Computed values

[DFT-r2SCAN] ZnCd5B2P2O14 (space group P1): energy of mixing from Zn3BPO7 and Cd3BPO7 in the Cm structure = 11.18 meV/atom